First-principles data

| crystal | case | theory | remark | k_ion (Maxwellian electrons, k_BT = 2 eV) [m³/s] | k_ion (Maxwellian electrons, k_BT = 3 eV) [m³/s] | k_ion (Maxwellian electrons, k_BT = 5 eV) [m³/s] | k_ion (Maxwellian electrons, k_BT = 10 eV) [m³/s] |
|---|---|---|---|---|---|---|---|
| gaseous FeH | name: iron monohydride | binary-encounter-Bethe (BEB) theory on G0W0 levels//ωB97X-D3(BJ) | not checked against measurements | 4.8e-16 | 2.5e-15 | 1.1e-14 | 4.3e-14 |